Simulation summary

LiGaSi5As6(10-10) slab [P31m, #157]
functional: DFT (r2SCAN)
surface formation energy: 1.08 J/m²

Al3O3N [P63/m]
functional: hybrid DFT (HSE06)
calculated energy gap: 2.72 eV

LiHg2 [P6222, #180]
functional: DFT (r2SCAN)
ratio of the second-largest to the largest principal plasma energy: 0.94
α_sol (flat surface): 27 %
luminous transmittance in daylight (10 nm film): 23 %
−ε′/ε″ (300 nm): 1.46
reflectivity R(λ = 300 nm): 67 %
difference in %R between polarizations (λ = 300 nm): 3 points

NF3 [I-43m], (211) surface
functional: r2SCAN+rVV10
surface formation energy: 0.08 J/m²

Ge2SbAs3 [Pbam], gap: G0W0, wavelength: 365, period: 100, width: 30, height: 150
functional: Meep, on r2SCAN+rVV10 with the gap of G0W0@r2SCAN
wire-grid PER at 365 nm: 62.2 dB
transmission of the wire grid at 365 nm: 57 %

Ti4V4Fe15Si9 [F-43m, #216]
functional: DFT (r2SCAN)
formation energy from the elements: -0.36 eV/atom

YZr2N3(001) slab [I4/mmm, #139]
functional: DFT (r2SCAN)
surface formation energy: 1.09 J/m²

bismuth zinc titanate [I4mm, #107]
functional: r2SCAN+U
formation energy from the elements: -1.99 eV/atom

Ba2Ca3Cu4HgO10 [P4/mmm, #123]
functional: r2SCAN+U
remark: without scattering by spins
lattice thermal conductivity along the a axis at 300 K from the Boltzmann transport equation with r2SCAN+U: 4.68 W/m-K
κ_lat,b (300 K, BTE, r²SCAN+U): 4.68 W/m-K
lattice thermal conductivity along the c axis at 300 K (BTE, r2SCAN+U): 1.67 W/m-K
largest eigenvalue of κ_lat (r2SCAN+U, phonon BTE, T = 300 K): 4.68 W/m-K
average κL at 300 K without isotope scattering (r2SCAN+U, phonon BTE): 3.72 W/m-K

mercury diiodate [P21/c, #14]
functional: r2SCAN+rVV10
formation energy from the elements: -0.38 eV/atom

AlCr3RhO12 [R-3, #148]
functional: r2SCAN+U with independent particles and r2SCAN+U's gap
spread in the absorption edge across light polarizations: 0.05 eV
electronic contribution to the relative permittivity at the independent-particle level: 6.89
α(589 nm): 26.51 per μm
maximum theoretical power conversion efficiency (PCE) of a solar absorber layer 30 nm thick: 14.4 %

RbBeP [Pnma, #62]
functional: hybrid DFT (HSE06)
calculated minimum direct band gap: 2.84 eV

LuB3O6 [Ibam]
functional: r2SCAN, of the electrons alone, at long wavelengths
birefringence Δn: 0.036
index of refraction: 1.761

NbVO5 [P4/n, #85], temperature: 300
functional: Boltzmann equation in r2SCAN+U
orientation-averaged phonon thermal conductivity at T = 300 K from r²SCAN+U Boltzmann transport calculations: 4.67 W/m-K
smallest principal value of the r2SCAN+U lattice thermal conductivity tensor at 300 K: 3.07 W/m-K
r2SCAN+U anisotropy ratio (max/min) of the lattice thermal conductivity at 300 K: 1.8
average frequency-normalised phonon broadening at 300 K at the r2SCAN+U level: 2.6 %
relative contribution of phonon coherences to the lattice thermal conductivity at 300 K (BTE, r2SCAN+U): 8.38 %

Cu3As [I-43d]
functional: DFT (r2SCAN)
mass density: 8.05 g/cm3
decomposition energy ΔEd (compound minus competing phases): 7 meV/atom
atomization energy per atom: 3.63 eV/atom
electronic density of states at the Fermi level N(EF): 0.20 per eV per atom
measured: density 8 g/cm³ (cubic)

LiAg3 [P63/mmc]
functional: DFT (r2SCAN)
atomic volume: 16.6 A^3/atom